First-principles data

compound  space group  system  method  remark  result
Hf1 O8 Si1 Zr2  I-4  strained +1.5% in shear between [001] and [100]  GGA-PBE  doubtful  effective mass of electrons 2.96 m0
O8 Ru3 Ti1  P2/m  -  GFN1-xTB (tight binding)  -  mean atomic volume 10.2 Å³/atom
F6 Mn1 Rb1 V1  Imma  -  PBE+U  -  a 7.512 Å; cell parameter along the b axis 7.690 Å; c-axis length 10.73 Å
cadmium indium selenide (CdIn2Se4)  I-4m2  -  GGA-PBE  -  density of states at the Fermi level 0.341 states/eV per atom; relative energy E_rel (reference: I-42m structure) 207.0 meV/atom
CdZn3O4  P4/mmm  -  GGA-PBEsol  -  a 3.128 Å; c-axis length 8.696 Å; mass density 7.269 g/cm³; mean nearest-neighbour (NN) spacing 2.089 Å
ordered Hf0.5Zr0.5Se2  -  sheet, uniaxial ε = -1.5% along the shortest lattice translation  DFT-LDA  -  ionization energy 5.57 eV
As1 N1 Sc2  P3m1  -  PET-OMat-S (machine-learned potential)  -  formation energy per atom -1.09 eV per atom
AlBAs2  Amm2  -  r2SCAN+rVV10  -  theoretical band gap 0.00 eV